Q: What does DFT-PBEsol give for CoIr₂Mn₄ (#166) (on the lattice of Ti4Ir2Co)?
A: The density of electronic states g(E) within roughly 0.2 eV on either side of the Fermi level is 1.249 states/eV per atom, the near-E_F spin polarization is 52.20 % and the highest spin magnetic moment among all atomic sites is 3.501 Bohr magnetons.

Q: What does DFT-r2SCAN give for SnAlCa₆O₂ (#225) (+3% biaxial strain in the (001) plane, other dimensions held)?
A: The density of electronic states g(E) within roughly 0.2 eV on either side of the Fermi level is 0.523 states/eV per atom, the strain-induced change in total energy is 13.92 meV per atom and the average in-plane stress (tensile positive) is 3.189 GPa.